With r2SCAN, we obtain for ScNbO4 (space group C2/m) (remark: without LO-TO splitting) a highest phonon wavenumber at q = 0 (without LO–TO splitting) of 865 1/cm.
Calculations on LaLuSi2O7 (space group C2) with PBEsol (remark: doubtful) yield a harmonic average of the effective mass of holes over crystal directions of 1.934 mₑ.
With SevenNet-l3i5 (machine-learned potential), we obtain for TiTa2Mn (space group P4/mmm) (remark: without LO-TO splitting) a highest phonon wavenumber at q = 0 (without LO–TO splitting) of 209 1/cm.
Calculations on Y3AlC (space group Pm-3m) with HSE06 (remark: doubtful: it includes the strain energy of another functional's geometry) yield a formation energy of -0.57 eV/atom.
Calculations on CrMn2Ga (space group Fm-3m) (biaxial ε∥ = +2.4%, (001) plane) with PBEsol (remark: doubtful) yield a volume of 11.6 Å3/atom.
With HSE06+D3(BJ), we obtain for Zn6Te5S (space group Cm) (biaxial ε∥ = -1%, (001) plane) a calculated smallest valence-to-conduction band gap at the same k-point of 1.829 eV, an energy difference ΔE with respect to the unstrained lattice of 1.803 meV/atom and an average of the two in-plane principal stresses (tension taken as positive) of -1.162 GPa.
With r2SCAN, we obtain for In3Ga2AlSb6 (space group Pmm2) a lowest zone-center optical phonon frequency (negative if imaginary) of 34.05 1/cm, an average lattice thermal conductivity at 300 K of 11.45 W m-1 K-1 and an isotopically pure lattice thermal conductivity κ_pure at 300 K, averaged over x, y and z of 11.54 W m-1 K-1.
Calculations on In2Te (space group Cmcm) with HSE06 yield a calculated electronic band gap of 0.00 eV.